GaN, pair made of boron incorporated on the gallium sublattice and a gallium monovacancy, charge 0, spin 3/2, about C1 symmetry, nucleus: N with 1 B at 1.60 Å and 2 Ga at 1.99 to 2.00 Å, with the most spin by DFT-HSE06 => ¹⁴N principal hyperfine coupling constant (smallest in magnitude) -0.80 MHz, intermediate-magnitude principal value of the ¹⁴N hyperfine tensor -1.17 MHz, principal ¹⁴N hyperfine coupling constant of largest magnitude 37.9 MHz, core spin-polarisation contribution to the ¹⁴N Fermi contact term -13.3 MHz